Simulation summary

compound	case	theory	remark	result
adsorbate-free (100) surface of Si0.5Ge0.5 with p(2×2)-ordered tilted dimers	surface Si atom (bonded to Si and Ge, and to O of the adsorbate; 0.7 Å below the adsorbate-free surface's top heavy atom) beside reacted N2O (split into N2 (with no bond to the surface) and O (on Si)), surface coverage 0.82 nm⁻²	r2SCAN ΔSCF on r2SCAN+rVV10 geometries	one random arrangement of the alloy; other products may be lower; less sure, as electrons probably drifted into a level that the hole pulls down	Si 2p3/2 binding energy (referenced to the vacuum level of the adsorbate-free surface, calibrated to one measured line) 105.32 eV; silicon 2p3/2 core-electron binding energy shift (ΔCEBE) from the same level in the substrate 1.11 eV; core-hole screening contribution to the Si 2p3/2 BE shift relative to the substrate signal 0.13 eV
bare Si(100), with buckled dimers (p(2×2))	surface Si atom (bonded to 3 Si, and to N of the adsorbate; 0.2 Å below the adsorbate-free surface's top heavy atom) beside reacted Ta(NtBu)(NEt2)3 (split into C12H29N3Ta (on Si) and C4H10N (on Si)), coverage 0.42 per nm²	PBEsol ΔSCF on r2SCAN+rVV10 geometries	its lab check passed, but had no case like this; other products may be lower	Si 2p3/2 binding energy (referenced to the vacuum level of the adsorbate-free surface, calibrated to one measured line) 104.46 eV; silicon 2p3/2 core-electron binding energy shift (ΔCEBE) from the same level in the substrate 0.12 eV
(0001) surface of β-Si3N4 with NH2 and NH coverages of 6.0 and 6.0 nm⁻²	Si atom (in a molecule with no bond to the surface; bonded to 3 O and C) of intact adsorbed SiPh(OMe)3, surface coverage 0.67 nm⁻²	PBEsol ΔSCF on r2SCAN+rVV10 geometries	its lab check passed, but had no case like this	Si 2p3/2 binding energy (referenced to the vacuum level of the adsorbate-free surface, calibrated to one measured line) 106.45 eV; silicon 2p3/2 core-electron binding energy shift (ΔCEBE) from the same level in the substrate 1.90 eV
AlN(0001), with OH on three in four of the top Al atoms and H2O on the rest	Si atom (bonded to 4 Cl, and to O of the surface) of intact adsorbed SiCl4, coverage 1.00 per nm²	PBEsol ΔSCF on r2SCAN+rVV10 geometries	its lab check passed, but had no case like this; the slab has an unscreened polarization field; the surface is metastable, as it has a lower form; partly dissociated, with a bond stretched by over 18%; the slab's own field lowers the top's lines by roughly 0.55 eV against the substrate's; a bond of the surface opens	Si 2p3/2 binding energy (referenced to the vacuum level of the adsorbate-free surface, calibrated to one measured line) 107.76 eV